* KZn4P3 (potassium zinc phosphide) [R-3m], temperature: 300, doping: 20: r2SCAN Fermi surface complexity factor at 300 K for a hole concentration of 10²⁰ cm⁻³ 2.8, power factor S²σ at optimal hole doping at 300 K for a relaxation time of 10 fs 8.9 μW/(cm K²), maximum p-type power factor along the best axis at 300 K (τ = 10 fs) 13.4 μW/(cm K²), best-to-worst-axis S²σ ratio at 300 K, at the hole concentration that maximizes the best-axis S²σ 39.1